Formula, System, Method, Remark, Thermochemical threshold energy at 0 K [eV]
TaF4(PH3) + F⁻ channel of DEA to gaseous TaF5(PH3), -, B2GP-PLYP-D3(BJ)//ωB97X-D3(BJ), not checked against measurements, 2.87
gas-phase electron-impact dissociative ionization e + AsO(OH)2 → As(OH)2⁺ + O + 2e, -, ωB97M-V//ωB97X-D3(BJ), not checked against measurements, 10.98
gas-phase dissociative ionization e⁻ + MeOCH2CH2OMe → CH3OCHCH2OCH3 + H⁺ + 2 e⁻, "parent molecule: 1,2-dimethoxyethane", r2SCAN-D4//ωB97X-D3(BJ), -, 17.35
"dissociative electron ionisation of an isolated ZrCl4(C2H4) molecule into ZrCl4⁺, neutral C2H4 and 2 outgoing electrons", -, B2GP-PLYP-D3(BJ)//ωB97X-D3(BJ), not checked against measurements, 11.54